Calculated properties

TaNb3AsN3 in Pmm2
functional: PBEsol
elastic Debye temperature: 480.6 K

CsMgBeF5 in P1
functional: PBEsol
elastic Debye temperature: 193.4 K

FeGa2 in Fm-3m
functional: PET-OMat-S (machine-learned potential)
remark: not the ground state
elastic Debye temperature: 182.0 K

LiYTe2 in R-3m
functional: PBEsol
elastic Debye temperature: 222.9 K